compound; symmetry; case; method; electron work function [eV]
PtHf3N(210); Pnma; -; DFT (r2SCAN); 3.73
ScGe2(131); Cmcm; -; DFT (r2SCAN); 4.06
LiB6(110); Pm-3m; -; DFT (r2SCAN); 4.85
Ga3ZnMg3(20-1); C2/m; -; DFT (PBEsol); 3.84
Mg2MnFe3; P63/mmc; (11-20) surface; DFT (r2SCAN); 3.71
Zn3BeNi4(110); P4/mmm; ISPIN = 1; DFT (r2SCAN); 4.62
Ag4TeSe5; I4/m; (001) surface; r2SCAN+rVV10; 4.92
Ti4TaC4; I4/m; (310) surface; DFT (r2SCAN); 4.06
Mn3CrSe6; R-3; (11-20) surface; DFT (r2SCAN); 5.44
HfTiIr; Imma; (211) surface; DFT (r2SCAN); 4.07
AlZr4C2(023); Cmcm; -; DFT (r2SCAN); 3.55
Bi2NiHf6(10-10); P-62m; ISPIN = 1; DFT (r2SCAN); 4.04
InPt2Y(10-11); P63/mmc; -; DFT (r2SCAN); 3.28
Pt3Si4(10-1); C2/m; -; DFT (r2SCAN); 4.90
Ni2B(111); I4/mcm; ISPIN = 1; DFT (r2SCAN); 4.95
V8Sn; R-3; (10-10) surface; DFT (PBEsol); 4.67